Calculated properties

| Formula | Symmetry | System | Theory | Remark | Result |
|---|---|---|---|---|---|
| AgCuHgSiSe4 | I-4 | F on Se's site | hybrid DFT (HSE06) | - | (+/0) level relative to the valence band maximum 0.85 eV; (+/0) level's depth below the conduction band minimum 0.00 eV |
| Ag3Cu3P2S8 | P1 | Cu_i defect | r²SCAN with HSE06 band edges | further charges may be stable | (+/−) level relative to the valence band maximum 1.72 eV; (+/−) level's depth below the conduction band minimum 0.61 eV |
| chalcopyrite CdSiSb2 | - | C_Sb defect | r²SCAN+rVV10 with HSE06 band edges | - | (0/−) level relative to the valence band maximum 0.01 eV; (0/−) level's depth below the conduction band minimum 0.93 eV |
| ordered Hf0.75Zr0.25O2 | P1 | Fe_Hf defect, site at 0.53 0.5 0.94, multiplicity 1, Wyckoff letter a | r²SCAN with HSE06 band edges | - | (+/0) level relative to the valence band maximum 1.16 eV; (+/0) level's depth below the conduction band minimum 4.62 eV; (0/−) level relative to the valence band maximum 1.36 eV; (0/−) level's depth below the conduction band minimum 4.42 eV; (−/2−) level relative to the valence band maximum 3.56 eV; (−/2−) level's depth below the conduction band minimum 2.22 eV |
| Sr4Cu2O7 | P21/c | N_O defect, site at 0 0 0, multiplicity 2, Wyckoff letter a | hybrid DFT (HSE06) | - | (2+/+) level relative to the valence band maximum 0.65 eV; (2+/+) level's depth below the conduction band minimum 1.52 eV; (+/0) level relative to the valence band maximum 1.60 eV; (+/0) level's depth below the conduction band minimum 0.58 eV |
| Na8Ga2O7 | P21/c | Na_i defect | hybrid DFT (HSE06) | - | (+/0) level relative to the valence band maximum 3.90 eV; (+/0) level's depth below the conduction band minimum 0.07 eV |
| C | Fd-3m | Sn_C-P_C pair | DFT (r2SCAN) | P_C–Sn_C(-1) may not be converged | (+/−) level relative to the valence band maximum 3.61 eV |
| calcium-ferrite-type CaCo2O4 | - | Ca_Co defect, 4c position, (x, y, z) = (0.06, 0.25, 0.39) | hybrid DFT (HSE06) | further charges may be stable | (0/−) level relative to the valence band maximum 0.78 eV; (0/−) level's depth below the conduction band minimum 2.78 eV |
| PrErH2Cl4 | P-6m2 | V_Er defect | r²SCAN+rVV10 with HSE06 band edges | further charges may be stable; 4f levels left out | (+/−) level relative to the valence band maximum 2.33 eV; (+/−) level's depth below the conduction band minimum 2.67 eV |
| zincblende MgTe | - | H_i defect | hybrid DFT (HSE06) | - | (+/−) level relative to the valence band maximum 1.56 eV; (+/−) level's depth below the conduction band minimum 1.77 eV |
| Sr5Ga6O14 | P21/c | Ga_i defect | DD-RSH-CAM | - | (3+/+) level relative to the valence band maximum 4.28 eV; (3+/+) level's depth below the conduction band minimum 2.35 eV |
| Hf2RuPdBi2 | I-42d | V_Ru defect | DD-RSH-CAM | - | (2+/+) level relative to the valence band maximum 0.56 eV; (2+/+) level's depth below the conduction band minimum 0.01 eV; (+/0) level relative to the valence band maximum 0.57 eV; (+/0) level's depth below the conduction band minimum 0.00 eV |